{"compound": "bare θ-TaN(0001), ending in Ta", "system": "surface Ta atom (bonded to 3 N, and to 2 O of the adsorbate; level with the adsorbate-free surface's top heavy atom; one of 3 alike) beside reacted RuO4 (split into Ru (on Ta) and 4 × O (on Ta)), adsorbed at a surface density of 1.12 × 10¹⁴ per cm²", "method": "r2SCAN on r2SCAN+rVV10 geometries", "remark": "the surface is metastable, as it has a lower form; other products may be lower", "ground-state Bader charge of Ta [e]": 1.55, "Bader charge on core-ionised Ta, counting the hole's positive charge [e]": 0.99, "spread of initial-state Ta 4f7/2 binding-energy shifts over like sites (maximum minus minimum) [eV]": 0.12}
{"compound": "bare Si(100), with buckled dimers (p(2×2))", "system": "one impact of a neutral 25 eV Ne atom, incident along the normal, on a line that passes 1.79 Å from Si at the top and 0.84 Å from Si 1.4 Å below the top, slab at 0 K", "method": "r2SCAN molecular dynamics", "remark": "one trajectory, not a mean", "maximum depth d_max of Ne below the topmost host atom (negative above it) [angstrom]": 1.58, "nearest approach of the impinging particle to any silicon atom [angstrom]": 1.40, "highest recoil energy among the slab's silicon atoms [eV]": 4.31}